formula  space group  case  theory  remark  result
Fe3Ni  P4/mmm  -  WC  -  near-Fermi-level density of states (DOS, window half-width ≈ 0.2 eV) 1.117 states/eV per atom; spin polarization around the Fermi energy -59.00 %; largest single-site spin moment (m$_{max}$) 2.686 Bohr magnetons
Al$_{5}$MoNbPt  Pmm2  -  PET-OMAD-S (machine-learned potential)  -  Voigt–Reuss–Hill shear modulus 80.75 GPa; aggregate Young's modulus Y (VRH) 204.6 GPa; Hill-averaged Poisson ratio 0.267; aggregate compressional wave velocity V$_{P}$ 5.979 km/s; transverse wave speed c$_{T}$ in a polycrystalline solid 3.373 km/s; θ$_{D}$ from elastic constants 451.2 K
Co$_{3}$Zn  R$\bar{3}$m  -  DFT (LDA)  -  V/N 10.5 Å³ per atom
CoNb  Pm-3m  on the lattice of CoV  hybrid DFT (HSE06)  -  near-Fermi-level density of states (DOS, window half-width ≈ 0.2 eV) 0.263 states/eV per atom; spin polarization around the Fermi energy 18.25 %; largest single-site spin moment (m$_{max}$) 1.650 Bohr magnetons
AlCoCr$_{6}$  P4/mmm  -  mBEEF  doubtful  calculated band gap E$_{g}$ 0.00 eV
K$_{2}$MgSe$_{4}$Si  I$\bar{4}$2m  -  mBEEF  -  V/N 31.7 Å³ per atom
CoCuNbRh  F$\bar{4}$3m  -  DFT-PBEsol  -  formation energy from the elements -0.19 eV per atom
Cu$_{2}$Ga$_{2}$STe$_{3}$  Pc  P1 order with 42% unlike pairs  DFT (r2SCAN)  -  formation energy from the elements -0.40 eV per atom